First-principles data

alpha-lithamide by HSE06 -> theoretical least direct gap 5.14 eV
CuHgMn2O6 (copper mercury manganese oxide) [C2/m, No. 12] by HSE06, on the structure from r2SCAN+U, of the electrons alone, at long wavelengths -> birefringence 0.530, refractive index 2.206